{"compound": "AgAcPH", "space_group": "P4/nmm", "method": "PBEsol", "incompressibility [GPa]": 77}
{"compound": "ZrPtCu2 intermetallic", "space_group": "P4/mmm", "method": "PBEsol", "incompressibility [GPa]": 165}
{"compound": "titanium niobium germanide TiNbGe", "space_group": "Ima2", "method": "PBEsol", "incompressibility [GPa]": 167}
{"compound": "zirconium mercury selenide ZrHgSe2", "space_group": "R-3m", "method": "PET-OMAD-S (machine-learned potential)", "incompressibility [GPa]": 24}
{"compound": "BaScGa intermetallic", "space_group": "P4/nmm", "method": "PBEsol", "incompressibility [GPa]": 35}
{"compound": "PdGeSe4", "space_group": "P2/m", "method": "rVV10", "incompressibility [GPa]": 40}
{"compound": "Hg2Zn5S5Te2", "space_group": "R3m", "method": "Stillinger-Weber (force field)", "incompressibility [GPa]": 94}
{"compound": "V2Ru3Zn", "space_group": "P4/mmm", "method": "PBEsol", "incompressibility [GPa]": 245}